pristine (10-10)-oriented slab of wurtzite-phase ZnO, surface Zn atom (bonded to 3 O, and to O of the adsorbate; level with the adsorbate-free surface's top heavy atom) beside intact adsorbed MoO2Cl2, surface concentration Γ = 0.75 nm⁻²; HSE06 ΔSCF on r²SCAN+rVV10 geometries (remark: its lab check passed, but had no case like this; partly dissociated, with a bond stretched by over 18%; at best metastable, as a reacted form is lower); Zn 2p3/2 relative binding energy (substrate line set to zero): 0.22 eV